Calculated properties

Calculations on a C substitutional on N (C_N) (site 2 of 4) in Sn₃N₄ (space group P31c) (1/16 substitution) with BLYP (remark: doubtful) yield a net spin moment of the cell of 0.998 μB and a largest spin moment on one atom of 0.382 μB.
Calculations on Sn substituting for Sb in pyrargyrite (Ag3SbS3) (space group R3c) (1 in 6) with DFT (PBE) (remark: doubtful) yield a net spin moment of the cell of 0.413 μB and a largest spin moment on one atom of 0.041 μB.
Calculations on a Ge substitutional on Ga (Ge_Ga) (site 1 of 2) in defect chalcopyrite Ga₂CdSe₄ (space group I4̄) (1/10 substitution) with DFT (PBEsol) yield a net spin moment of the cell of 0.926 μB and a largest spin moment on one atom of 0.115 μB.
Calculations on a Li substitutional on Mg (Li_Mg) in ordered Mg₂Si₀.₅Ge₀.₅ (space group P4/mmm) (1/16 substitution) with DFT (PBE) (remark: doubtful: the moment doesn't fit the electron count, so bands are partly filled on this k-mesh) yield a net spin moment of the cell of 0.750 μB and a largest spin moment on one atom of 0.051 μB.
Calculations on the neutral N vacancy (V_N) (next to 4 B) in AlB₃N₄ (space group Amm2) (simulation box of 48 atoms) with DFT (PBEsol) yield a net spin moment of the cell of 1 μB and a largest spin moment on one atom of 0.104 μB.
With DFT (PBE), we obtain for a C substitutional on N (C_N) (next to 3 In and 1 Sc) in Ga₂AlIn₂ScN₆ (space group Cm) (1/18 substitution) (remark: doubtful) a net spin moment of the cell of 0.329 μB and a largest spin moment on one atom of 0.081 μB.
With DFT (PBE), we obtain for the neutral Ag vacancy (V_Ag) in AgNO₃ (space group R3c) (simulation box of 40 atoms) (remark: doubtful) a net spin moment of the cell of 0.333 μB and a largest spin moment on one atom of 0.024 μB.
With DFT (PBEsol), we obtain for a N substitutional on O (N_O) (site 4 of 4) in ordered CuIn₀.₅Al₀.₅O₂ (space group P6̄m2) (N doping level: 12.5%) a net spin moment of the cell of 1 μB and a largest spin moment on one atom of 0.394 μB.